DFT results

When Sn2Ti3Zr3Si in P-62m, No. 189 is calculated with PET-OMAD-S (machine-learned potential), the energy of formation is -0.7 eV/atom.

We ran DFT-HSE06 on PbHgCu2Se2Te2 in Fmm2, No. 42 (remark: doubtful: it includes the strain energy of another functional's geometry) and found that its energy of formation is -0.2 eV/atom.

When Mg2LaBiO6 in R-3 is calculated with SevenNet-l3i5 (machine-learned potential), the energy of formation is -2.2 eV/atom.

We ran RPA@r2SCAN on CuTa in P-6m2, No. 187 and found that its energy of formation is 0.3 eV/atom.